When the reaction O-H* + HfI4 → O-HfI3* + HI on a-SiO2 slab with 4.1 surface OH per nm² (1.45 nm² cell, gas at 10 Pa) is calculated with transition-state theory on ωB97M-V//r2SCAN+rVV10 (remark: r2SCAN+rVV10 missed its lab check on sticking probabilities; one patch of a glass that a learned potential made; the adsorbed and transition states count from slightly different forms of the surface; the slab has a lower form), the E_a(from adsorbed state, 250 °C) in the Arrhenius rate law is 0.56 eV and the lg(k/s⁻¹) for the reaction starting from the adsorbed state, 250 °C is 8.3.